First-principles data

r²SCAN+U shifted to the HSE06 gap gives FeCr2V3(PO4)6 in P1 a refractive index at long wavelengths of 1.84, an electronic permittivity of 3.38, a refractive index at 589 nm of 1.91, a birefringence at long wavelengths of 0.076, a birefringence at 589 nm of 0.075 and an onset of direct absorption at 1 per μm of 2.42 eV. r²SCAN+rVV10 shifted to the HSE06 gap gives Bi₅AuSr₈ in I4̄ a refractive index at long wavelengths of 3.41, an electronic permittivity of 11.6, a refractive index at 589 nm of 3.34, a birefringence at long wavelengths of 0.135, a birefringence at 589 nm of 0.368 and an onset of direct absorption at 1 per μm of 1.20 eV. r²SCAN+U shifted to the HSE06 gap predicts that NiBaF₅ in P2₁2₁2₁ has a refractive index at long wavelengths of 1.67, an electronic permittivity of 2.79, a refractive index at 589 nm of 1.72, a birefringence at long wavelengths of 0.046, a birefringence at 589 nm of 0.065 and a Abbe number of 17. r²SCAN shifted to the HSE06 gap predicts that Ba4MnGa2S6F4 in Cmce has a refractive index at long wavelengths of 2.03, an electronic permittivity of 4.12, a refractive index at 589 nm of 2.09, a birefringence at long wavelengths of 0.040, a birefringence at 589 nm of 0.051 and a Abbe number of 26. r²SCAN+rVV10 shifted to the HSE06 gap predicts that K2TeS3 in P21/c has a refractive index at long wavelengths of 2.07, an electronic permittivity of 4.27, a refractive index at 589 nm of 2.18, a birefringence at long wavelengths of 0.149, a birefringence at 589 nm of 0.179 and a Abbe number of 11. r²SCAN shifted to the HSE06 gap gives RbCsSeO₃ in P3̄m1 a refractive index at long wavelengths of 1.67, an electronic permittivity of 2.79, a refractive index at 589 nm of 1.69, a birefringence at long wavelengths of 0.082, a birefringence at 589 nm of 0.088 and a Abbe number of 42. r²SCAN+rVV10 shifted to the HSE06 gap gives C₆H₇NO₃ in P2₁/m a refractive index at long wavelengths of 1.69, an electronic permittivity of 2.86, a refractive index at 589 nm of 1.72, a birefringence at long wavelengths of 0.330, a birefringence at 589 nm of 0.370 and a Abbe number of 29. r²SCAN+rVV10 shifted to the HSE06 gap predicts that C₁₃H₁₁N₃O₂S in P1̄ has a refractive index at long wavelengths of 1.82, an electronic permittivity of 3.30, a refractive index at 589 nm of 1.87, a birefringence at long wavelengths of 0.233, a birefringence at 589 nm of 0.262 and a Abbe number of 19. r²SCAN shifted to the HSE06 gap predicts that K2ClF6 in C2/m has a refractive index at long wavelengths of 1.97, an electronic permittivity of 3.87, a birefringence at long wavelengths of 0.636, a birefringence at 589 nm of 5.682, an onset of direct absorption at 1 per μm of 1.93 eV and a theoretical onset above band gap of 0.00 eV. r²SCAN shifted to the HSE06 gap+SOC gives Fr2PbI2Cl2 in I4/mmm a refractive index at long wavelengths of 1.98, an electronic permittivity of 3.93, a refractive index at 589 nm of 2.17, a birefringence at long wavelengths of 0.139, a birefringence at 589 nm of 0.141 and an onset of direct absorption at 1 per μm of 2.22 eV. r²SCAN+U+rVV10 shifted to the HSE06 gap gives MnMgRbBr₅ in C2/c a refractive index at long wavelengths of 1.77, an electronic permittivity of 3.13, a refractive index at 589 nm of 1.81, a birefringence at long wavelengths of 0.030, a birefringence at 589 nm of 0.034 and a Abbe number of 32. r²SCAN shifted to the HSE06 gap predicts that Eu5SiO4Cl6 in C2/c has a refractive index at long wavelengths of 1.84, an electronic permittivity of 3.40, a refractive index at 589 nm of 1.89, a birefringence at long wavelengths of 0.018, a birefringence at 589 nm of 0.020 and a Abbe number of 20. r²SCAN+rVV10 shifted to the HSE06 gap gives OsAg₂Cl₆ in R3̄ a refractive index at long wavelengths of 2.44, an electronic permittivity of 5.97, a refractive index at 589 nm of 2.17, a birefringence at long wavelengths of 0.310, a birefringence at 589 nm of 0.723 and an onset of direct absorption at 1 per μm of 1.48 eV. r²SCAN shifted to the HSE06 gap gives KAuO in I4/mmm a refractive index at long wavelengths of 2.01, an electronic permittivity of 4.05, a refractive index at 589 nm of 2.10, a birefringence at long wavelengths of 0.181, a birefringence at 589 nm of 0.220 and a Abbe number of 16. r²SCAN shifted to the HSE06 gap predicts that CsHF₃ in P2₁/c has a refractive index at long wavelengths of 1.51, an electronic permittivity of 2.28, a refractive index at 589 nm of 1.55, a birefringence at long wavelengths of 0.273, a birefringence at 589 nm of 0.343 and a Abbe number of 14. r²SCAN+rVV10 shifted to the HSE06 gap gives LaPbTlBr₆ in P3̄1c a refractive index at long wavelengths of 1.96, an electronic permittivity of 3.83, a refractive index at 589 nm of 2.02, a birefringence at long wavelengths of 0.044, a birefringence at 589 nm of 0.049 and a Abbe number of 21. r²SCAN shifted to the HSE06 gap gives Rb₂Al₂O₉P₂ in P1̄ a refractive index at long wavelengths of 1.52, an electronic permittivity of 2.32, a refractive index at 589 nm of 1.53, a birefringence at long wavelengths of 0.013, a birefringence at 589 nm of 0.014 and a Abbe number of 82. r²SCAN shifted to the HSE06 gap+SOC gives Sn₂UPbS₆ in R3 a refractive index at long wavelengths of 3.35, an electronic permittivity of 11.2, a refractive index at 589 nm of 3.39, a birefringence at long wavelengths of 0.331, a birefringence at 589 nm of 0.100 and an onset of direct absorption at 1 per μm of 1.36 eV. r²SCAN+U shifted to the HSE06 gap gives Co₄Cu₃TlO₁₂ in Im3̄ a refractive index at long wavelengths of 2.89, an electronic permittivity of 8.35, a refractive index at 589 nm of 3.35, an onset of direct absorption at 1 per μm of 1.99 eV, a theoretical onset above band gap of 0.04 eV and an onset of direct absorption at 10 per μm of 2.63 eV. r²SCAN shifted to the HSE06 gap gives Yb2O2(SO4) in C2/c a refractive index at long wavelengths of 1.83, an electronic permittivity of 3.35, a refractive index at 589 nm of 1.86, a birefringence at long wavelengths of 0.098, a birefringence at 589 nm of 0.113 and a Abbe number of 40. r²SCAN shifted to the HSE06 gap gives TbK₃Si₂O₇ in P6₃/mcm a refractive index at long wavelengths of 1.61, an electronic permittivity of 2.59, a refractive index at 589 nm of 1.62, a birefringence at long wavelengths of 0.001, a birefringence at 589 nm of 0.002 and a Abbe number of 61. r²SCAN+U+rVV10 shifted to the HSE06 gap predicts that ordered VBr₁.₅Cl₁.₅ in P1 has a refractive index at long wavelengths of 2.01, an electronic permittivity of 4.05, a refractive index at 589 nm of 2.10, a birefringence at long wavelengths of 0.194, a birefringence at 589 nm of 0.242 and a Abbe number of 12. r²SCAN+U+rVV10 shifted to the HSE06 gap predicts that MoTlKCl₆ in P3̄1c has a refractive index at long wavelengths of 1.93, an electronic permittivity of 3.74, a refractive index at 589 nm of 2.08, a birefringence at long wavelengths of 0.023, a birefringence at 589 nm of 0.046 and an onset of direct absorption at 1 per μm of 2.22 eV. r²SCAN shifted to the HSE06 gap predicts that NaZn2GaS4 in I-42m has a refractive index at long wavelengths of 2.19, an electronic permittivity of 4.80, a refractive index at 589 nm of 2.28, a birefringence at long wavelengths of 0.013, a birefringence at 589 nm of 0.011 and a Abbe number of 18.